{"compound": "scandium monotelluride (ScTe)", "space_group": "No. 129", "system": "(1 1 0) facet, 8.4 Å thick layer", "method": "PBEsol", "surface energy [J m-2]": 0.5}
{"compound": "Nb4Mn6SiGe", "space_group": "P-3m1", "method": "r2SCAN", "Poisson's ratio from the Hill-averaged bulk and shear moduli": 0.213, "longitudinal wave speed c_L in a polycrystal [km/s]": 6.086, "speed of sound (shear waves, polycrystal) [km/s]": 3.676, "Θ_D (elastic) [K]": 504.9}
{"compound": "Ge23Se", "space_group": "No. 1", "system": "middle dopant–dopant configuration", "method": "HSE06", "computed energy gap between occupied and unoccupied states [eV]": 0.162}
{"compound": "uranium dodecaboride (UB12)", "space_group": "No. 225", "system": "(0 0 1) facet, 3.7 Å thick layer", "method": "PBEsol", "surface energy [J m-2]": 4.1}
{"compound": "Zn3Hg2Se3STe", "space_group": "No. 6", "method": "r2SCAN", "avg. distance from Se to its 4 NNs [Å]": 2.578, "avg. distance from S to its 4 NNs [Å]": 2.488}
{"compound": "Ru2Al3", "space_group": "I4/mmm", "system": "Mn substituting for Al (next to 6 Al and 8 Ru), 1 in 15", "method": "HSE06", "N(E) within ~0.4 eV of E_F [states/eV per atom]": 0.203, "spin polarisation near the Fermi level [%]": 0.20, "net magnetic moment of the simulation cell (spin only) [Bohr magnetons]": 3.366, "maximum local spin moment [Bohr magnetons]": 3.977}
{"compound": "In4Rh3", "space_group": "No. 166", "system": "neutral Rh vacancy (V_Rh) (14-fold site), 28 atoms/cell", "method": "HSE06", "N(E) within ~0.4 eV of E_F [states/eV per atom]": 0.391}
{"compound": "PdYMg2(0 0 1) surface", "space_group": "No. 63", "system": "16.5 Å thick layer", "method": "HSE06", "workfunction [eV]": 3.3}
{"compound": "Zr3MoN6", "space_group": "Cmc21", "method": "PBEsol", "enthalpy of formation [eV/atom]": -1.3}
{"compound": "NaGaBr4", "space_group": "Pnma", "system": "S substituting for Br (site 1 of 3), 1 in 16", "method": "LDA", "net magnetic moment of the simulation cell (spin only) [Bohr magnetons]": 1, "maximum local spin moment [Bohr magnetons]": 0.449}
{"compound": "Sn2GeCl8", "space_group": "P21/c", "method": "rVV10", "hole conductivity effective mass (directional harmonic mean) [m_e]": 1.384, "Voigt–Reuss–Hill shear modulus [GPa]": 7.50, "Hill-averaged Young's modulus [GPa]": 20.09, "highest Γ-point phonon frequency of the simulation cell [1/cm]": 272.2, "excess enthalpy over a mechanical mixture of P21/c Sn3Cl8 and P21/c Ge3Cl8 [meV atom⁻¹]": 24.00, "Poisson's ratio from the Hill-averaged bulk and shear moduli": 0.339}
{"compound": "NbRh", "space_group": "P4/mmm", "system": "Pd substituting for Rh, 6.25% Pd", "method": "r2SCAN", "N(E) within ~0.4 eV of E_F [states/eV per atom]": 0.800}
{"compound": "RuInI6", "space_group": "C2", "system": "sheet, 1 layer", "method": "N12-SX", "computed band gap E_g [eV]": 1.1}
{"compound": "Al2InNi3", "system": "(110)-oriented film, thickness: approx. 8 Å, indexing: ordered cell, substitution: Ga for outermost Al", "method": "r2SCAN", "N(E) within ~0.2 eV of E_F [states/eV per atom]": 0.500}
{"compound": "PdLa2BaO5", "space_group": "No. 127", "system": "In atom occupying a Pd lattice site (In_Pd), 1-in-4 replacement", "method": "SCAN+rVV10", "remark": "doubtful: it includes the strain energy of another functional's geometry", "substitution energy [eV]": 1.2}
{"compound": "zinc gallium sulfide (ZnGa2S4)", "space_group": "No. 111", "system": "P atom occupying a S lattice site (P_S), 1-in-16 replacement", "method": "HSE06", "substitution energy [eV]": 2.0}